Simulation summary

formula	symmetry	functional	electron band mass [m0]
RbScI4O12	C2	SOGGA	1.22